First-principles data

β-Si3N4(0001) slab with 6.0 Si–H groups and 6.0 NH groups per nm², one impact of a neutral 25 eV Ar atom, straight down the normal, aimed 0.10 Å off the H atom sitting 0.6 Å above the top and 0.53 Å off the N atom sitting 0.2 Å below the top, slab at 0 K by RPBE molecular dynamics (remark: not checked against measurements; one trajectory, not a mean) → greatest depth of the Ar (below the host's highest atom, negative above it) 0.07 Å, greatest recoil energy of any of the slab's atoms 5.34 eV
adsorbate-free TiN(100), one impact of a neutral 15 eV Ar atom, θ = 0°, impact point 0.1 Å from the topmost atom, N, trajectory 0.10 Å from top-level N and 0.10 Å from Ti lying 2.2 Å beneath the top, T = 0 K by r2SCAN molecular dynamics (remark: one trajectory, not a mean) → greatest depth of the Ar (below the host's highest atom, negative above it) -1.02 Å, closest approach of the projectile to any N atom 1.77 Å, closest approach of the projectile to any Ti atom 2.39 Å, greatest recoil energy of any of the slab's Ti atoms 3.40 eV, greatest recoil energy of any of the slab's N atoms 3.30 eV
α-quartz SiO2(0001) bearing 9.7 nm⁻² geminal silanols, OH-to-Cl exchanged at 6.3 nm⁻², one impact of a neutral 50 eV Ar atom, straight down the normal, aimed 1.52 Å off the Cl atom sitting 0.7 Å above the top and 1.33 Å off the O atom sitting 2.2 Å below the top, slab at 0 K by r2SCAN molecular dynamics (remark: one trajectory, not a mean) → greatest depth of the Ar (below the host's highest atom, negative above it) 6.29 Å, closest approach of the projectile to any Cl atom 1.81 Å, closest approach of the projectile to any O atom 1.64 Å, closest approach of the projectile to any Si atom 2.07 Å